Simulation summary

an As vacancy close to the interface between Al2O3 and the cation-terminated (001) surface of In0.5Ga0.5As (4.9 Å into the In0.5Ga0.5As from interface 1, the upper cation-terminated (001) face of In0.5Ga0.5As against Al2O3) was studied in HISS (remark: one site in one model; a metastable level in HSE06; the same calculation in HSE06 missed its lab check), where its transition level above valence band of In0.5Ga0.5As (+3/+2) equals 0.20 eV.